DFT results

formula  symmetry  system  method  remark  result
(010) MoSiZr surface  Pnma  3.5 Å thick layer  r2SCAN+SOC  -  E_surf 2.41 J/m2
Ca2La2Ru  P2/m  Ni substituting for Ru, site fraction 1/6  r2SCAN  -  c-axis lattice parameter 5.972 angstrom
(101) Ca4InSb surface  P4/mmm  17.2 Å thick layer  PBEsol  -  calculated band gap 0.00 eV
Ba4In2Zn  I4/mmm  Mg substituting for Zn, site fraction 1/4  PBEsol  -  electronic density of states near the Fermi level (within about 0.4 eV) 0.929 states/eV per atom
CaPbTi2O6  Amm2  neutral O vacancy (site 1 of 4), 30-atom cell  HSE06  -  maximum change in position of a host atom 0.102 angstrom
ordered NbW0.5Mo0.5Se4  P-6m2  neutral W-on-Nb antisite, 36-atom simulation cell, with respect to the elemental phases  PET-MAD-S 1.6 (machine-learned potential)  doubtful: it includes the strain energy of another functional's geometry  formation energy E_f 0.98 eV
Pd7Pt2  P-62m  -  EAM (force field)  -  K0 174 GPa
CSi3Sn2  Cm  -  optB88-vdW  -  calculated band gap 0.00 eV
ordered Sn0.25Ge0.5Si0.25Se2  P2  -  evGW@r2SCAN  -  calculated largest gap near EF 3.139 eV; calculated ε(lowest unoccupied) − ε(highest occupied) 3.139 eV
(100) MgPd5Zn2 surface  I4/mmm  4.1 Å thick layer  BEEF-vdW  -  electronic density of states near the Fermi level (within about 0.2 eV) 0.195 states/eV per atom
ThTlAuSe3  Cmcm  -  r2SCAN  -  median of the energy distribution of optical transitions 4.425 eV
(11-20) CsRhSe2 surface  P-3m1  7.7 Å thick layer  r2SCAN+D3(BJ)-ATM  -  valence band maximum below the vacuum level 3.17 eV
ordered CsYS1.5Te0.5  P3m1  neutral S vacancy (site 1 of 3), 32-site supercell  vdW-DF2  doubtful  net spin magnetization integrated over the cell 0.119 Bohr magnetons; maximum site-projected spin moment 0.032 Bohr magnetons
Ba2SrSi3O9  R-3m  -  r2SCAN  -  formation energy from the elements -3.04 eV atom⁻¹
SO3  P21/c  P substituting for O (site 2 of 3), 1 in 24  LDA  -  net spin magnetization integrated over the cell 1 Bohr magnetons; maximum site-projected spin moment 0.377 Bohr magnetons
Hf3N4Nb  R-3m  Bi substituting for Nb, site fraction 1/4  mBEEF  -  electronic density of states near the Fermi level (within about 0.4 eV) 0.313 states/eV per atom
(101) GaPt3 surface  I4/mcm  9.0 Å thick layer  HSE06  -  calculated band gap 0.00 eV
(111) Cl6Fr2Ta surface  Fm-3m  6.0 Å thick layer  r2SCAN+SOC  -  E_vac − EF 3.17 eV
SnSi7C8  Pmm2  -  HSE06  -  unit cell dimension a 3.131 angstrom; b 6.275 angstrom; c-axis lattice parameter 8.877 angstrom
(110) PbSe2 surface  Pa-3  5.1 Å thick layer  HSE06  doubtful: it includes the strain energy of another functional's geometry  E_surf 0.19 J/m2
AlCuTi  P-6m2  -  r2SCAN+rVV10  -  electronic density of states near the Fermi level (within about 0.4 eV) 0.706 states/eV per atom
Ba2IrO4  I4/mmm  Fe substituting for Ir, site fraction 1/5  r2SCAN  doubtful: the cells may be in different spin or electronic states, so their differences needn't come from the stated change  substitution energy -3.12 eV
As2MgZr2  P4/mbm  Ti substituting for Zr, site fraction 1/12  r2SCAN  -  electronic density of states near the Fermi level (within about 0.4 eV) 0.467 states/eV per atom
BGO (Bi4Ge3O12)  -  Ti substituting for Bi, site fraction 1/8  OFR2  -  calculated ε(lowest unoccupied) − ε(highest occupied) 0.833 eV
ordered Cu2HgSnSe0.5S0.5Te3  Cm  -  r2SCAN  -  calculated band gap 0.00 eV
Al4EuRhSi2  P4/mmm  Ru substituting for Rh, site fraction 1/4  HISS  -  electronic density of states near the Fermi level (within about 0.4 eV) 0.190 states/eV per atom; spin polarization ratio near the Fermi energy 5.34 %; net spin magnetization integrated over the cell 27.91 Bohr magnetons; maximum site-projected spin moment 6.940 Bohr magnetons
Ac2O3  P-3m1  neutral O interstitial, 30-atom cell  HSE06  -  calculated largest gap near EF 4.938 eV; calculated ε(lowest unoccupied) − ε(highest occupied) 4.938 eV
åkermanite-type CuO7Si2Sr2  -  Li substituting for Cu, site fraction 1/4  HSE06  doubtful  calculated largest gap near EF 2.583 eV
BBiCaS4  P-1  -  HSE06+D3(BJ)  -  calculated largest gap near EF 2.566 eV; calculated ε(lowest unoccupied) − ε(highest occupied) 2.566 eV
FePdZr2  P4/mmm  -  r2SCAN-L  -  electronic density of states near the Fermi level (within about 0.2 eV) 0.818 states/eV per atom; mean Fermi speed 4.221 10⁵ m/s; spin polarization ratio near the Fermi energy 3.80 %; maximum site-projected spin moment 1.572 Bohr magnetons
MgIn2O4  Imma  Ge substituting for In (6-fold site), 1 in 8  r2SCAN+rVV10  -  calculated largest gap near EF 1.820 eV; calculated ε(lowest unoccupied) − ε(highest occupied) 0.000 eV
ordered Hf0.5Zr0.5Al2  F-43m  neutral Hf vacancy, 24-site supercell  rVV10  -  electronic density of states near the Fermi level (within about 0.4 eV) 0.427 states/eV per atom